verbeekite (PdSe2) by DFT-r2SCAN -> Se–Se nearest-neighbor distance 2.46 Å, NN Pd–Se separation 2.48 Å
orthorhombic LaInO3 [Pnma, orthorhombic], indium-on-lanthanum antisite defect (In_La) by r²SCAN with HSE06 band edges -> emission bandwidth at 300 K for hole capture by a center of charge -2 0.60 eV
SrSi6(1 1 0) slab [Cmcm, orthorhombic], terminated by 2 Si, with 2 Si and Sr beneath by DFT-r2SCAN -> outward displacement of the outermost Si atoms relative to the slab centre -0.49 Å
Ba3N [P63/mcm], (11-20) surface, ending in Ba over 2 Ba by r²SCAN+rVV10 -> outward displacement of the outermost Ba atoms relative to the slab centre -0.10 Å
SrIn2Se4 [Fddd], (001) surface, ending in half a plane of Se over 2 Sr, 2 Se, In, In, 4 Se, In, In, 2 Se, 2 Sr, 2 Se and In, from the bulk band edges by r²SCAN+rVV10 -> E_vac − E_CBM 3.30 eV
ZnBeTe2 [Pmn2_1, orthorhombic], zinc-on-tellurium antisite defect (Zn_Te), on the 2a site, fractional coordinates 0, 0.86, 0.23 by DD-RSH-CAM -> charge-state transition level (2+/+) referenced to the VBM 0.64 eV, charge-state transition level (2+/+) under the CBM 2.24 eV, charge-state transition level (+/0) referenced to the VBM 1.29 eV, charge-state transition level (+/0) under the CBM 1.59 eV, charge-state transition level (0/−) referenced to the VBM 1.66 eV, charge-state transition level (0/−) under the CBM 1.21 eV
MgGa2SiAs4 [I-42m, tetragonal], vanadium substitutional on magnesium by r²SCAN with HSE06 band edges (remark: further charges may be stable) -> charge-state transition level (+/0) referenced to the VBM 0.88 eV, charge-state transition level (+/0) under the CBM 0.67 eV
Ba4P2O(0 0 1) slab [I4/mmm, tetragonal], Ba-terminated, with P beneath, from the bulk band edges by DFT-HSE06 -> E_vac − E_CBM 2.01 eV
Ir6Sn5B2 [P-62m], (10-10) surface, ending in Sn over Sn and 2 Ir by DFT-r2SCAN -> γ_surf 1.26 J/m2
AgZnGaS3 [Cm], Cr on Zn's site by DD-RSH-CAM -> charge-state transition level (+/0) under the CBM 2.43 eV
C22H14 [P21], N on C's site, site 2a at 0.4 0.46 0.58, in equilibrium with the phases into which the crystal would decompose by r²SCAN+rVV10 with HSE06 band edges -> formation energy with the Fermi level at midgap 1.40 eV
CsTmZnTe3 [Cmcm, orthorhombic], tellurium vacancy (V_Te), Wyckoff position 8f (0, 0.38, 0.55) by r²SCAN+rVV10 with HSE06 band edges (remark: further charges may be stable; 4f levels left out) -> charge-state transition level (2+/0) referenced to the VBM 0.63 eV, charge-state transition level (2+/0) under the CBM 1.46 eV
bixbyite In2O3 [Ia-3], C on O's site next to C on O's site by DFT-HSE06 (remark: C_O–C_O(+8) is lower with its parts further apart; C_O–C_O(+8) may not be converged; the host may rearrange around C_O(+4); a level of C_O–C_O may be missing) -> pairing energy (energy cost of separating the pair) for C_O^{••••} + C_O^{••••} -> (C_O-C_O)^{••••••••} -4.22 eV
AgGaO2 [Pna21], (100) surface, ending in O over Ga, AgO and AgGaO by DFT-r2SCAN -> outward displacement of the outermost O atoms relative to the slab centre 0.06 Å
Ca2NF [Fd-3m, cubic], nitrogen vacancy (V_N) by r²SCAN with HSE06 band edges -> ZPL of the conduction-band-to-defect transition (initial charge state +2) 1.59 eV, lattice relaxation energy for electron capture by the +2 charge state 0.64 eV, average vibrational quantum for electron capture by a centre of charge +2 47 meV, lower bound on the Huang–Rhys factor S for electron capture in charge state +2 13.5, classical electron capture barrier ΔE_b (initial charge +2) 0.36 eV, free-to-bound emission peak (radiative electron capture, initial q = +2) 0.95 eV
Sb2OSe2 [C2/m, monoclinic] by r²SCAN+rVV10 -> NN Sb–O separation 2.02 Å, NN Sb–Se separation 2.58 Å
mullite-type Al5O6(BO3), (0 1 0) facet, Al-terminated, with a half layer of O, B, a half layer of O and 2 Al beneath, from the bulk band edges by DFT-HSE06 -> E_vac − E_CBM 2.40 eV
BiZnO3 [P-1, triclinic], zinc vacancy diffusion, ion charge: 2, path: the easiest by r²SCAN on a learned potential's paths -> barrier height for migration 1.98 eV
Mg2ZnN2 [I4/mmm, tetragonal], lithium substitutional on zinc (Li_Zn) by r²SCAN with HSE06 band edges -> no. of unpaired e⁻ (charge +2) 1, no. of unpaired e⁻ (charge +1) 0.00, no. of unpaired e⁻ (charge -1) 0.00
orthorhombic Cu2ZnSiS4, copper vacancy (V_Cu) by DFT-HSE06 -> charge-state transition level (0/−) referenced to the VBM 0.16 eV, charge-state transition level (0/−) under the CBM 2.51 eV
Bi2PdZrO6 [C2, monoclinic], zirconium-on-palladium antisite defect (Zr_Pd) by r²SCAN with HSE06 band edges (remark: further charges may be stable) -> no. of unpaired e⁻ (charge +2) 0.00, no. of unpaired e⁻ (charge +1) 1
AgGaSeS [I212121], (101) surface, ending in Se over Ga, from the bulk band edges by DFT-HSE06 -> E_vac − E_CBM 4.46 eV
Hf0.481Zr0.519Se2 [P-3m1], random alloy by DFT-HSE06 -> calculated band-gap energy (incl. SOC) 0.88 eV, smallest direct gap among the calculated k-points 1.97 eV, calculated bowing parameter b of the energy gap 0.08 eV
RuPSe [P2_1/c, monoclinic], interstitial hydrogen (H_i), in the growth limit that most favours this defect by r²SCAN with HSE06 band edges (remark: further charges may be stable) -> formation energy with the Fermi level at midgap 1.48 eV